Relaxed structures from a DFT study of these cases:
- solid V(iPr-amd)(C5Me5)Cl; molecular crystal
- gaseous V(iPr-amd)(C5Me5)Cl

They can include metastable forms, forms that only their symmetry keeps from distorting, and reference structures, such as a clean host or a free molecule. Many lattices were held, and may come from another functional.

The crystal (VC18H32N2Cl, net moment 8 μB), relaxed in rev-vdW-DF2 with the lattice free:
{"group": "P2_1/c", "cell": {"a": 12.811, "b": 9.037, "c": 20.703, "beta": 126.84}, "sites": [["C", "4e", 0.0422, 0.6962, 0.581], ["C", "4e", 0.0666, 0.1475, 0.589], ["C", "4e", 0.0884, 0.1725, 0.9982], ["C", "4e", 0.1121, 0.0145, 0.3556], ["C", "4e", 0.1297, 0.2389, 0.8062], ["C", "4e", 0.1347, 0.2397, 0.0736], ["C", "4e", 0.1713, 0.5442, 0.4551], ["C", "4e", 0.1823, 0.0634, 0.0139], ["C", "4e", 0.2047, 0.1358, 0.367], ["C", "4e", 0.2564, 0.1716, 0.1356], ["C", "4e", 0.2853, 0.0625, 0.0987], ["C", "4e", 0.3335, 0.2084, 0.2235], ["C", "4e", 0.3372, 0.6047, 0.3538], ["C", "4e", 0.3702, 0.6889, 0.7863], ["C", "4e", 0.3958, 0.5451, 0.6392], ["C", "4e", 0.3975, 0.7419, 0.8651], ["C", "4e", 0.4124, 0.2087, 0.4941], ["C", "4e", 0.4888, 0.1954, 0.4606], ["Cl", "4e", 0.3147, 0.5298, 0.0963], ["H", "4e", 0.0192, 0.6002, 0.9673], ["H", "4e", 0.032, 0.1981, 0.6215], ["H", "4e", 0.036, 0.7004, 0.6318], ["H", "4e", 0.0433, 0.0588, 0.3662], ["H", "4e", 0.0552, 0.5298, 0.7938], ["H", "4e", 0.0628, 0.1861, 0.816], ["H", "4e", 0.0713, 0.2178, 0.2439], ["H", "4e", 0.0811, 0.5268, 0.3938], ["H", "4e", 0.0889, 0.7008, 0.0819], ["H", "4e", 0.1086, 0.604, 0.5931], ["H", "4e", 0.1326, 0.0559, 0.6266], ["H", "4e", 0.1665, 0.5768, 0.8987], ["H", "4e", 0.1703, 0.659, 0.4732], ["H", "4e", 0.1957, 0.1532, 0.8118], ["H", "4e", 0.2298, 0.6133, 0.3159], ["H", "4e", 0.254, 0.535, 0.4521], ["H", "4e", 0.2645, 0.6818, 0.7383], ["H", "4e", 0.2712, 0.0862, 0.3554], ["H", "4e", 0.2892, 0.1559, 0.25], ["H", "4e", 0.3347, 0.1713, 0.7326], ["H", "4e", 0.3495, 0.6634, 0.881], ["H", "4e", 0.3621, 0.6554, 0.6424], ["H", "4e", 0.3629, 0.5293, 0.3236], ["H", "4e", 0.3714, 0.5549, 0.4121], ["H", "4e", 0.4115, 0.7328, 0.2663], ["H", "4e", 0.4132, 0.7431, 0.9986], ["H", "4e", 0.4144, 0.5798, 0.7943], ["H", "4e", 0.4351, 0.1696, 0.2583], ["H", "4e", 0.4355, 0.5585, 0.6049], ["H", "4e", 0.4383, 0.2476, 0.9021], ["H", "4e", 0.4755, 0.511, 0.7011], ["H", "4e", 0.4989, 0.579, 0.05], ["N", "4e", 0.2826, 0.1879, 0.4503], ["N", "4e", 0.4621, 0.2374, 0.5707], ["V", "4e", 0.2822, 0.2082, 0.5475]]}

A free molecule (18 C, 1 Cl, 32 H, 2 N and 1 V atoms, net moment 2 μB), relaxed in rev-vdW-DF2:
54
pbc="F F F"
H 3.604 0.228 0.613
H 4.278 1.887 0.642
H 3.137 1.405 -0.639
H 2.767 3.86 1.352
H 1.034 3.567 1.659
H 1.679 3.426 0.007
H -2.048 -2.684 1.186
H -2.489 -2.901 2.899
H -0.767 -2.88 2.404
H -3.05 0.809 2.318
H -3.833 -0.688 2.901
H -3.449 -0.492 1.171
H -0.947 1.511 3.635
H 0.701 2.147 3.422
H 0.452 0.529 4.117
H 0.337 2.377 -3.28
H 1.752 2.136 -2.238
H 0.219 2.711 -1.541
H 2.906 -1.455 -2.395
H 2.887 0.283 -2.765
H 2.34 -0.888 -3.982
H -1.827 1.975 -0.549
H -3.03 0.692 -0.778
H -2.563 1.724 -2.146
H 0.233 -3.374 -3.471
H -0.172 -3.807 -1.794
H 1.482 -3.323 -2.2
H -3.103 -1.554 -0.741
H -2.183 -3.026 -1.118
H -2.972 -2.115 -2.419
H 2.52 1.625 2.353
H -1.436 -0.743 3.477
Cl 1.861 -2.234 0.613
N 1.049 0.902 1.05
N -0.696 -0.334 1.563
C 3.38 1.288 0.429
C 1.902 3.239 1.068
C -1.757 -2.439 2.218
C -3.093 -0.284 2.192
C 0.084 1.244 3.362
C 0.659 2.028 -2.282
C 2.338 -0.659 -2.901
C -2.181 1.202 -1.251
C 0.423 -3.12 -2.413
C -2.417 -2.01 -1.469
C 2.21 1.752 1.297
C -1.718 -0.924 2.421
C 0.135 0.629 1.987
C 0.214 0.618 -2.061
C 0.937 -0.57 -2.379
C -1.09 0.241 -1.613
C 0.078 -1.689 -2.14
C -1.181 -1.19 -1.673
V 0.401 -0.651 -0.117

A free molecule (18 C, 1 Cl, 32 H, 2 N and 1 V atoms, net moment 2 μB), relaxed in rev-vdW-DF2:
54
pbc="F F F"
H 3.574 0.204 0.544
H 4.268 1.855 0.56
H 3.103 1.385 -0.704
H 2.792 3.845 1.304
H 1.057 3.574 1.621
H 1.69 3.433 -0.035
H -2.037 -2.698 1.244
H -2.435 -2.916 2.968
H -0.726 -2.895 2.43
H -3.785 -0.712 2.993
H -3.433 -0.509 1.257
H -3.018 0.79 2.402
H -0.89 1.469 3.68
H 0.717 2.173 3.385
H 0.572 0.55 4.097
H 1.714 2.164 -2.27
H 0.195 2.724 -1.532
H 0.273 2.401 -3.276
H 2.891 -1.413 -2.451
H 2.845 0.322 -2.839
H 2.288 -0.87 -4.032
H -1.829 1.98 -0.516
H -3.027 0.687 -0.713
H -2.604 1.721 -2.094
H 1.474 -3.294 -2.278
H 0.173 -3.351 -3.495
H -0.157 -3.789 -1.802
H -3.089 -1.555 -0.691
H -2.164 -3.022 -1.079
H -2.988 -2.126 -2.368
H 2.531 1.612 2.296
H -1.375 -0.76 3.523
Cl 1.747 -2.315 0.62
N 1.033 0.907 1.015
N -0.681 -0.347 1.592
C 3.359 1.267 0.36
C 1.917 3.237 1.023
C -1.72 -2.455 2.27
C -3.059 -0.303 2.272
C 0.137 1.244 3.358
C 0.622 2.049 -2.288
C 2.304 -0.628 -2.954
C -2.195 1.204 -1.208
C 0.406 -3.097 -2.445
C -2.415 -2.01 -1.431
C 2.207 1.746 1.244
C -1.678 -0.939 2.474
C 0.146 0.623 1.985
C 0.19 0.634 -2.065
C 0.914 -0.547 -2.404
C -1.106 0.25 -1.596
C 0.063 -1.669 -2.158
C -1.19 -1.18 -1.664
V 0.398 -0.646 -0.128

A free molecule (18 C, 1 Cl, 32 H, 2 N and 1 V atoms, net moment 2 μB), relaxed in rev-vdW-DF2:
54
pbc="F F F"
H 3.337 1.784 -0.473
H 3.57 2.339 -2.16
H 2.979 0.69 -1.829
H 1.497 2.863 -3.618
H -0.136 2.569 -2.953
H 0.926 1.197 -3.348
H -1.694 -0.47 3.03
H -1.986 0.83 4.214
H -0.325 0.497 3.63
H -3.678 1.983 2.642
H -3.448 0.632 1.501
H -3.22 2.308 0.949
H -1.442 3.763 0.796
H -0.676 3.913 -0.804
H 0.297 4.11 0.669
H 2.858 -1.613 -2.117
H 1.545 -0.897 -3.076
H 1.743 -2.659 -3.014
H 2.74 -2.868 1.495
H 3.378 -2.521 -0.12
H 2.596 -4.086 0.202
H -0.665 -0.467 -3.095
H -1.954 -0.068 -1.944
H -1.959 -1.64 -2.773
H 0.794 -2.778 2.818
H -0.065 -4.181 2.143
H -0.98 -2.768 2.709
H -2.972 -0.973 0.005
H -2.631 -1.841 1.52
H -2.998 -2.747 0.04
H 1.512 3.304 -1.194
H -1.277 2.529 2.572
Cl 2.146 0.039 2.047
N 0.673 1.487 -0.588
N -0.737 1.171 1.07
C 2.932 1.737 -1.494
C 0.909 2.22 -2.944
C -1.384 0.54 3.339
C -3.071 1.622 1.797
C -0.536 3.542 0.222
C 1.806 -1.734 -2.412
C 2.551 -3.004 0.421
C -1.305 -0.882 -2.306
C -0.061 -3.077 2.192
C -2.475 -1.856 0.432
C 1.49 2.249 -1.526
C -1.591 1.534 2.197
C -0.227 2.067 0.224
C 0.897 -1.821 -1.225
C 1.224 -2.436 0.026
C -0.497 -1.48 -1.195
C 0.033 -2.485 0.82
C -1.026 -1.903 0.063
V 0.584 -0.265 0.422
